Simulation summary

When BaNi2P2 (space group I4/mmm) (+3.6% biaxial strain in the (001) plane, other dimensions held) is calculated with DFT (PBEsol), the average DOS within approximately ±0.2 eV of the Fermi level is 0.717 states/eV per atom, the E_strain is 24.01 meV atom⁻¹ and the average in-plane stress (tensile positive) is 5.757 GPa.